DFT results

- Cs3TlPb4 in Cmcm: HSE computed minimum direct band gap 0.99 eV
- ZrSnF6 in P2/c: r2SCAN+rVV10 computed minimum direct band gap 4.25 eV